With PBE0-D3(BJ)//ωB97X-D3(BJ), we obtain for dissociative electron attachment to gas-phase Nb(O)H3 yielding H⁻ and Nb(O)H2 (remark: not checked against measurements) a 0 K thermochemical limit for the reaction of 2.21 eV. Calculations on the gas-phase dissociative electron attachment e⁻ + AcOEt → CH3C(O)OCH2 + CH3⁻ (parent molecule: ethyl acetate) with B2GP-PLYP-D3(BJ)//ωB97X-D3(BJ) (remark: not checked against measurements; a structure keeps a stray imaginary mode) yield a 0 K thermochemical limit for the reaction of 3.74 eV. Calculations on the gas-phase ion-pair formation e⁻ + Ti(NHMe)(OMe)3 → Ti(OMe)3⁻ + NHMe⁺ (rearranged) + e⁻ with ωB97M-V//ωB97X-D3(BJ) (remark: not checked against measurements; far from the other functionals) yield a 0 K thermochemical limit for the reaction of 8.91 eV. With CCSD(T)//ωB97X-D3(BJ), we obtain for the gas-phase dissociative electron attachment e⁻ + MoO2H → Mo(O)H + O⁻ (remark: not checked against measurements; some of this molecule's thresholds have a large triples correction) a 0 K thermochemical limit for the reaction of 5.18 eV. Calculations on the gas-phase dissociative ionization e⁻ + Ru(C2H4)(CO)3 → Ru(C2H4)(CO)2 + CO⁺ + 2 e⁻ with PBE0-D3(BJ)//ωB97X-D3(BJ) (remark: not checked against measurements) yield a 0 K thermochemical limit for the reaction of 15.67 eV. With r2SCAN-D4//ωB97X-D3(BJ), we obtain for the gas-phase dissociative ionization e⁻ + Ta(NtBu)F → TaF⁺ + NtBu + 2 e⁻ (remark: not checked against measurements) a 0 K thermochemical limit for the reaction of 13.42 eV. Calculations on ion-pair production in the gas phase (e + MoH2Cl2 → MoHCl2⁺ + H⁻ + e) with PBE0-D3(BJ)//ωB97X-D3(BJ) (remark: not checked against measurements) yield a 0 K thermochemical limit for the reaction of 10.59 eV. Calculations on dissociative attachment of an electron to an isolated V(SH) molecule yielding SH⁻ and atomic V with B2GP-PLYP-D3(BJ)//ωB97X-D3(BJ) (remark: not checked against measurements; a ground state's spin is unsure) yield a 0 K thermochemical limit for the reaction of 0.80 eV. With B2GP-PLYP-D3(BJ)//ωB97X-D3(BJ), we obtain for dissociative electron attachment to gas-phase CCl2Br yielding CClBr⁻ + Cl (remark: not checked against measurements) a 0 K thermochemical limit for the reaction of 1.14 eV. Calculations on the gas-phase dissociative electron attachment e⁻ + BCl2(SMe) → BCl(SMe)⁻ + Cl with B2GP-PLYP-D3(BJ)//ωB97X-D3(BJ) (remark: not checked against measurements) yield a 0 K thermochemical limit for the reaction of 4.02 eV. With r2SCAN-D4//ωB97X-D3(BJ), we obtain for the gas-phase dissociative electron attachment e⁻ + Ga(vinyl)2 → Ga(vinyl)⁻ + C2H3 (remark: not checked against measurements) a 0 K thermochemical limit for the reaction of 1.47 eV. With PBE0-D3(BJ)//ωB97X-D3(BJ), we obtain for ion-pair production in the gas phase (e + IrF(NH2) → Ir(NH2)⁺ + F⁻ + e) (remark: not checked against measurements; a ground state's spin is unsure) a 0 K thermochemical limit for the reaction of 9.39 eV. Calculations on the gas-phase dissociative ionization e⁻ + YCl3(OMe2) → YCl3 + Me2O⁺ + 2 e⁻ with PBE0-D3(BJ)//ωB97X-D3(BJ) (remark: not checked against measurements) yield a 0 K thermochemical limit for the reaction of 10.96 eV. Calculations on the dissociative (e,2e) reaction of gas-phase OsO2Cl2 leading to neutral OsO2Cl and the Cl⁺ ion with CCSD(T)//ωB97X-D3(BJ) (remark: not checked against measurements; some of this molecule's thresholds have a large triples correction) yield a 0 K thermochemical limit for the reaction of 15.36 eV. Calculations on electron-impact ion-pair formation from gas-phase Zn(OAc) giving Zn⁺ + OAc⁻ with CCSD(T)//ωB97X-D3(BJ) (remark: not checked against measurements) yield a 0 K thermochemical limit for the reaction of 8.37 eV. Calculations on the gas-phase dissociative ionization e⁻ + ZnEt(NMe2) → Zn(NMe2) + C2H5⁺ + 2 e⁻ with ωB97M-V//ωB97X-D3(BJ) (remark: not checked against measurements) yield a 0 K thermochemical limit for the reaction of 10.98 eV. With B2GP-PLYP-D3(BJ)//ωB97X-D3(BJ), we obtain for dissociative electron attachment to gas-phase GaH2(AsH3) producing GaH2⁻ and AsH3 (remark: not checked against measurements) a 0 K thermochemical limit for the reaction of -0.68 eV. Calculations on the gas-phase dissociative ionization e⁻ + TaCl(NMe2) → TaCl + NMe2⁺ + 2 e⁻ with B2GP-PLYP-D3(BJ)//ωB97X-D3(BJ) (remark: not checked against measurements; a ground state's spin is unsure; spin-contaminated; the ion is taken intact, though it has a lower isomer) yield a 0 K thermochemical limit for the reaction of 13.21 eV. With r2SCAN-D4//ωB97X-D3(BJ), we obtain for F-atom loss on electron ionization of gaseous GeF3Cl (products: GeF2Cl⁺ + F + 2 e⁻) (remark: not checked against measurements) a 0 K thermochemical limit for the reaction of 14.63 eV. With B2GP-PLYP-D3(BJ)//ωB97X-D3(BJ), we obtain for the dissociative (e,2e) reaction of gas-phase SeBr(NH2) leading to neutral Se(NH2) and the Br⁺ ion (remark: not checked against measurements) a 0 K thermochemical limit for the reaction of 13.71 eV. With ωB97M-V//ωB97X-D3(BJ), we obtain for the gas-phase dissociative electron attachment e⁻ + CH2FCN → CH2CN + F⁻ (parent molecule: fluoroacetonitrile) (remark: not checked against measurements) a 0 K thermochemical limit for the reaction of 0.87 eV. With CCSD(T)//ωB97X-D3(BJ), we obtain for Br-atom loss on electron ionization of gaseous AsCl2Br (products: AsCl2⁺ + Br + 2 e⁻) (remark: not checked against measurements) a 0 K thermochemical limit for the reaction of 11.14 eV. With CCSD(T)//ωB97X-D3(BJ), we obtain for the electron-impact fragmentation of Ir(CO)(PH3) gas into the anion Ir(CO)⁻ and the cation PH3⁺ (remark: not checked against measurements; includes a large, rough spin-orbit shift) a 0 K thermochemical limit for the reaction of 10.14 eV. Calculations on the gas-phase dissociative electron attachment e⁻ + SiMe3(NCO) → SiMe2(NCO) + CH3⁻ with r2SCAN-D4//ωB97X-D3(BJ) (remark: not checked against measurements) yield a 0 K thermochemical limit for the reaction of 3.78 eV. With r2SCAN-D4//ωB97X-D3(BJ), we obtain for dissociative electron attachment to gas-phase OAc yielding O⁻ and CH3CO (parent molecule: the neutral radical of the acetato ligand) (remark: not checked against measurements) a 0 K thermochemical limit for the reaction of 3.23 eV. Calculations on dissociative electron attachment to gas-phase GeF3(NH2) yielding F⁻ and GeF2(NH2) with ωB97M-V//ωB97X-D3(BJ) (remark: not checked against measurements) yield a 0 K thermochemical limit for the reaction of 1.98 eV. Calculations on the gas-phase dissociative ionization e⁻ + TiCp(NH2) → Ti(NH2) + Cp⁺ + 2 e⁻ with CCSD(T)//ωB97X-D3(BJ) (remark: not checked against measurements) yield a 0 K thermochemical limit for the reaction of 13.08 eV. Calculations on the production of NH2⁻ plus RuCl3 by dissociative attachment of a free electron to vapor-phase RuCl3(NH2) with r2SCAN-D4//ωB97X-D3(BJ) (remark: not checked against measurements) yield a 0 K thermochemical limit for the reaction of 1.85 eV. With PBE0-D3(BJ)//ωB97X-D3(BJ), we obtain for the gas-phase dissociative ionization e⁻ + GeH3(NHtBu) → GeH2(NHtBu) + H⁺ + 2 e⁻ (remark: not checked against measurements) a 0 K thermochemical limit for the reaction of 16.87 eV. Calculations on the ionizing electron–Mo(C2H4)(CO) collision in the gas phase that yields the Mo(C2H4) cation, a neutral CO fragment and 2 free electrons with PBE0-D3(BJ)//ωB97X-D3(BJ) (remark: not checked against measurements; a ground state's spin is unsure) yield a 0 K thermochemical limit for the reaction of 7.88 eV. With ωB97M-V//ωB97X-D3(BJ), we obtain for the gas-phase dissociative ionization e⁻ + AlMe2(AsH3) → AlMe(AsH3) + CH3⁺ + 2 e⁻ (remark: not checked against measurements) a 0 K thermochemical limit for the reaction of 11.66 eV. With r2SCAN-D4//ωB97X-D3(BJ), we obtain for the gas-phase dissociative ionization e⁻ + 2-C4F8 → CF3CFCF⁺ (rearranged) + CF3 + 2 e⁻ (parent molecule: (E)-octafluoro-2-butene) a 0 K thermochemical limit for the reaction of 11.37 eV.